DFT results

Q: What does HSE06 hybrid DFT give for a near-interfacial V_O center in the SiO2 (amorphous)/β-Ga2O3(-201) stack (1.2 Å into the β-Ga2O3 from interface 2, at a site bonded to 3 Ga + 1 Si) (remark: one site in one model; a metastable level; this method missed its lab check)?
A: The thermodynamic transition level ε(+1/0) relative to the β-Ga2O3 VBM is 2.83 eV, the transition level below conduction band of β-Ga2O3 (+1/0) is 1.36 eV, the (+1/0) charge transition level above the VBM of amorphous SiO2 is 3.20 eV and the (+1/0) charge transition level below the CBM of amorphous SiO2 is 4.27 eV.

Q: What does HISS give for the oxygen vacancy with an added hydrogen atom near the interface of amorphous Al2O3 deposited on β-Ga2O3(-201) (distance into β-Ga2O3 from interface 1: 3.3 Å) (remark: one site in one model; a metastable level in HSE06; the passivant doesn't stay bonded at the defect; the same calculation in HSE06 missed its lab check)?
A: The thermodynamic transition level ε(+3/+2) relative to the β-Ga2O3 VBM is 3.72 eV and the thermodynamic transition level ε(+2/+1) relative to the β-Ga2O3 VBM is 1.78 eV.